amorphous SiBCN with 8% H (modelled as Si28B24N54C8H10), reaction Si-C + HBr → Si-Br + H-C of one molecule with one Si-C bond, at one 1.93 Å bond picked for a low transition state, with the attacked Si bonded to 3 N and 1 C, and the leaving C to 2 B and 2 Si at angles of 95°, 112° and 129° to the bond; rev-vdW-DF2 on r2SCAN+rVV10 geometries (remark: barely checked against measurements; the glass is a bond-switching model; this glass's gap and easiest reactions may be those of defects; probably about 0.2 eV too low, to judge by coupled cluster on molecules); ΔE‡ (relative to the separated gas molecule and glass): 1.13 eV; reaction barrier measured from the molecule's most stable state beside the bond: 1.68 eV
reaction IrH(PF3)4(g) + 9/2 H2O2(g) → Ir(s) + 4 POF3(g) + 5 H2O(g); ωB97M(2) with measured sublimation enthalpies (remark: the same calculation in ωB97M-V missed its lab check); heat of reaction at 298 K (ΔH): -15.14 eV
gaseous Ir(NMe2)2, name: bis(dimethylamido)iridium; ωB97M-V//ωB97X-D3(BJ) (remark: spin-contaminated); weight of Ir-centered 5d orbitals in the vertical-ionization hole orbital: 100 %; r.m.s. radius of the orbital that loses an electron on vertical ionisation: 1.0 Å
W self-diffusion along the Σ5 (310)[001] symmetric tilt grain boundary in bcc W; RPBE (remark: the same calculation in r2SCAN missed its lab check); W monovacancy formation energy: 2.24 eV; W self-interstitial formation energy: 2.97 eV
TiN(100)-supported Mn_5 cluster (bare support), most stable three-dimensional or standing geometry; r2SCAN+rVV10; r_min(Mn-Mn) within the cluster: 2.62 Å; distance to the nearest surface N atom: 1.98 Å; total Bader charge of the cluster: 0.52 e; ms of the cluster (Hirshfeld, net): 12.6 μB; energy to detach the cluster from the support with its shape held frozen (positive if bound): 7.26 eV
the first intermediate in the aqueous cleavage of the Si-O bond of Si(OH)3-OHf(OH)3 (a cluster model of a silicate of Hf) by HF, 3 further explicit waters, etchant at 1 mol/L, associative path; at this point: adduct; ωB97M-V/SMD//B3LYP-D4; Wiberg bond index (WBI) for the Si-O bond to the departing group: 0.73; IAO-derived charge of the silicon center: 1.88 e; IAO charge on the leaving O: -0.97 e; WBI(Si–F, new bond): 0.42
gas-phase EI fragmentation CrOF2 + e⁻ → [CrF2]⁺ + O + 2e⁻; PBE0-D3(BJ)//ωB97X-D3(BJ) (remark: not checked against measurements); 0 K thermochemical limit for the reaction: 14.37 eV
corundum (Al2O3), O(i)-H(i) associate, charge -1, atom: O with 1 H at 0.99 Å, 3 Al at 1.88 to 1.92 Å and 3 O at 2.08 to 2.32 Å, 1.0 Å from the defect; PBEsol ΔSCF on r2SCAN geometries (remark: such values missed their lab check); O 1s binding energy shift with respect to the pristine bulk: -0.15 eV
zinc-blende GeSi [F-43m], H on Ge's site; DD-RSH-CAM; (0/-) charge transition level above the VBM: 0.29 eV; (0/-) charge transition level below the CBM: 0.72 eV
a-InGaO (In:Ga = 1:5), O atom (bonded to 1 In and 2 Ga; to 2 In and 2 Ga without the defect; 3.48 Å from the defect) at an O vacancy holding two H (charge +2; as one H on metal and a hydroxyl; the missing O was bonded to 1 In and 3 Ga; nearest metals Ga at 1.9 Å, Ga at 2.2 Å, Ga at 2.3 Å, In at 2.5 Å and Ga at 3.6 Å); r2SCAN (remark: such values missed their lab check; a learned potential made the glass); ¹⁷O quadrupolar coupling constant C_Q: 5.19 MHz; EFG tensor asymmetry: 0.47
B-Ta2O5 [C2/c], Gd on Ta's site, with the pure elements as reservoirs; rev-vdW-DF2 with HSE06 band edges (remark: the guest's 4f shell is frozen; not checked against measurements); E_form (EF at midgap): 1.59 eV; defect charge state q (EF at midgap): -2 e
gas-phase reaction Pt(CO)3(py) → Pt(CO)2(py) + CO, py: pyridine; CCSD(T)//PBE0-D3(BJ) (remark: not checked against measurements); ΔH_diss(298 K) of the bond: 48.8 kJ/mol
gas-phase dissociation GeMe3(OH)⁺ → GeMe3⁺ + OH; ωB97M-V//ωB97X-D3(BJ) (remark: not checked against measurements); dissociation energy (T = 0 K): 1.62 eV
Σ17 (530)[001] symmetric tilt grain boundary in bcc Mo; r2SCAN (remark: this method missed its lab check); EGB: 2.053 J m⁻²; excess volume per area, ΔV/A: 0.22 Å
the aqueous equilibrium [MoO4]²⁻ + C6H8O7 ⇌ [MoO2(C6H5O7)(OH)]²⁻ + H2O, ligand, in any protonation state: citrate; ωB97M-V/C-PCM//B3LYP-D4 with no outer waters (remark: not checked against measurements, and ωB97M-V/SMD's mean absolute error on binding constants is 8.1 log units); common logarithm of the reaction equilibrium constant at 25 °C: 20.1
amorphous In-Ga-Zn-O (In:Ga:Zn = 1:4:1), Ga atom (neighbours O at 1.86, 1.90, 1.94 and 2.10 Å; H at 1.67 Å; nearest metal Ga at 2.99 Å; 1.67 Å from the defect) at an O vacancy holding two H (charge +2; as one H on metal and a hydroxyl; the missing O was bonded to 1 In and 2 Ga; nearest metals Ga at 1.6 Å, Ga at 2.0 Å, In at 2.6 Å, Ga at 3.2 Å and Ga at 3.3 Å); HSE06 on r2SCAN geometries (remark: such values missed their lab check; a learned potential made the glass); ⁷¹Ga NMR quadrupolar coupling parameter C_Q: -16.8 MHz; EFG tensor asymmetry: 0.40